{"compound": "bare TiN(100)", "system": "F atom (bonded to C) of intact adsorbed CF, coverage 0.86 per nm²", "method": "RPBE ΔSCF on r²SCAN+rVV10 geometries", "remark": "not checked against measurements; at best metastable, as a reacted form is lower", "BE(F 1s) + Φ(adsorbate-free surface) − BE(F 1s, F bonded to H in HF gas) [eV]": -6.20}
{"compound": "AlN (aluminum nitride)", "space_group": "P63mc", "system": "Al-site Si at a full basal ⟨a⟩ screw dislocation, Burgers vector 1/3⟨11-20⟩, line along ⟨11-20⟩, core structure: shuffle set, in the middle of a six-membered ring, one defect per 12.4 Å of line", "method": "DFT-r2SCAN", "Si nearest-neighbour distance at the dislocation core (q = +1) [angstrom]": 1.75, "net atomic charge of Si at the dislocation core from Löwdin population analysis, charge state +1 [e]": 1.45, "distance of the lowest-energy site from the dislocation core centre, charge state +1 [angstrom]": 3.9, "ΔV/V (Voronoi) of its most favorable site in the clean core (q = +1) [%]": 0.2}
{"compound": "one S atom on free-standing graphene with a single C vacancy whose 3 rim atoms are replaced by N", "method": "HSE06-D3(BJ) on r²SCAN+rVV10 geometries", "remark": "barely checked against measurements", "BE at the most stable site (vs. gas-phase atom, positive if bound) [eV]": 2.18, "deepest-site energy referenced to an adatom on the defect-free sheet [eV]": -1.65}
{"compound": "O(2×2)/Ru(0001) surface with hcp-site O at 1/4 ML coverage", "system": "C atom (bonded to H and 2 C, and to Ru of the surface; C-C 1.45 to 1.53 Å, C-surface Ru 2.18 Å; one of 2 alike) of intact adsorbed CpH, 0.99 nm⁻² coverage", "method": "r²SCAN ΔSCF on r²SCAN+rVV10 geometries", "remark": "not checked against measurements; a bond of the surface opens", "core-level C 1s binding-energy shift (relative to C bonded to H and 2 C in gaseous CpH, a mean over 2 such atoms, after adding the adsorbate-free surface's work function) [eV]": -1.47, "initial-state part of the C 1s shift (relative to C bonded to H and 2 C in gaseous CpH, a mean over 2 such atoms, after adding the adsorbate-free surface's work function) [eV]": 1.55, "final-state (screening) part of the C 1s shift (relative to C bonded to H and 2 C in gaseous CpH, a mean over 2 such atoms, after adding the adsorbate-free surface's work function) [eV]": -3.02}